Calculated properties

## Mn at the Σ5 (001) twist GB in fcc Ir, solute concentration at the boundary of 1 atom/0.74 nm²
RPBE results
remark: the same calculation in r2SCAN missed its lab check
min E_seg vs. substitutional solute in bulk Ir (E_seg < 0: segregation favored): -0.09 eV